Simulation summary

| Crystal | Space group | System | Theory | Remark | Result |
|---|---|---|---|---|---|
| zinc-blende InP | F-43m | Ge on In's site, charge +1 | PBEsol | - | isotropic on-site force constant of Ge 10.7 eV/Å² |
| B2 MgAu | Pm-3m | r2SCAN structure | LAK | - | ballistic-limit conductance per cross-sectional area, current crossing the (001) plane 0.821 ×10¹⁵ S/m²; ballistic-limit conductance per cross-sectional area, current crossing the (110) plane 0.852 ×10¹⁵ S/m²; ballistic-limit conductance per cross-sectional area, current crossing the (111) plane 0.896 ×10¹⁵ S/m² |
| zincblende GaAs | - | As_Ga-H_i pair, charge -1, atom: As with 3 Ga at 2.41 Å and 1 As at 2.96 Å, 3.0 Å from the defect | r2SCAN ΔSCF | such values missed their lab check; one k-point can split like atoms by about 0.3 eV | As 3d BE shift vs. pristine crystal -0.89 eV; initial-state component of the arsenic 3d XPS chemical shift, referenced to the defect-free host -0.86 eV; final-state relaxation contribution to the As 3d BE shift from the perfect-lattice value -0.03 eV |
| zincblende GaP | - | As_i, with the pure elements as reservoirs | HSE06 | a lower state may be missing; the guest may have taken a host atom's site; not checked against measurements | E_f(q = +3, EF = E_VBM) 3.28 eV; E_f(q = +1, EF = E_VBM) 3.48 eV |
| a bilayer of MoSSe (S-Mo-Se from the bottom) on MoSSe (Se-Mo-S from the bottom) in AbA BaB stacking | - | sites lettered from the bottom, anions in capitals | rev-vdW-DF2 | not checked against measurements | wavenumber of the rigid-layer shear mode 18.6 1/cm; interlayer breathing mode frequency in the rigid-layer approximation 34.9 1/cm |
| HCOO(ads) on Ru(0001) precovered with cyclopentadienyl (Cp) groups at 1.9 per nm² | - | 1.59 nm² cell | rev-vdW-DF2 | this method missed its lab check on clean surfaces | formation energy E_f with respect to gaseous H2O, CH4 and H2 0.44 eV |
| I-covered Ir(111) at a coverage of 3.9 I atoms/nm², starting from the clean surface | - | 0.76 nm² cell | r2SCAN+rVV10 | from a provisional projection | ⟨ICOHP⟩ of intact Ir–Ir back bonds, before modification, surface Ir sites taking up 1 added I -1.53 eV; average back-bond ICOHP to Ir after surface modification (unbroken bonds, surface Ir with 1 added I) -1.47 eV |
| reaction Ni(EtCp)* + O* → Ni* + cyclo[C(CH2CH3)(O)CHCHCHCH]* on Ni(111) | - | - | RPBE//rev-vdW-DF2 | this method puts whole depositions too far uphill | ΔrE for separately adsorbed species 1.81 eV |
| Pt_2 cluster on an h-BN monolayer | - | lowest flat-lying form | r2SCAN+rVV10 | - | minimum intra-cluster Pt-Pt bond length 2.50 angstrom; closest contact with a surface N atom 2.20 angstrom; cluster net charge from Bader analysis -0.13 e; ms of the cluster (Hirshfeld, net) 1.8 μ_B; E_adh, frozen free-cluster reference (positive = bound) 1.24 eV |
| clean Co(0001) | - | reaction Ru(tmm)(CO)3 → Ru(tmm)(CO)2* + CO* (Ru(tmm)(CO)3 = tricarbonyl(trimethylenemethane)ruthenium) at a full inhibitor layer of acetylacetone (enol) (bound by Hacac → C5H7O2* + ½ H2; 2.7 per nm²), less one molecule per cell,, 1.47 nm² cell, gas at 10 Pa | transition-state theory on rev-vdW-DF2//r2SCAN+rVV10 | not checked against measurements; a higher saddle may lie on the way; from a constrained structure, not a true saddle; with estimated vibrations | common logarithm of the forward reaction rate coefficient (per second, from the adsorbed state) at 250 °C 7.3 |
| gaseous SiMe2Ph | - | name: dimethyl(phenyl)silicon | ωB97M-V//ωB97X-D3(BJ) | - | Si 3p character of the orbital vacated on vertical ionization 60 %; C 2p character of the orbital vacated on vertical ionization 19 %; Si 3s character of the orbital vacated on vertical ionization 10 %; H 1s character of the orbital vacated on vertical ionization 7 %; r_rms (ionized orbital, vertical ionization) 2.1 angstrom |
| HfO2:Sr (Pca2₁, 3.12% cation-site substitution, 1.56% of O sites vacant for charge balance) | - | (111) film at +1% biaxial strain, one quasi-random Hf31SrO63 cell, uniform polarization reversal with oxygen crossing the cation planes, through Pbcm | HSE06 on r2SCAN+rVV10 geometries | not checked against measurements | ferroelectric switching barrier 190.6 meV per formula unit |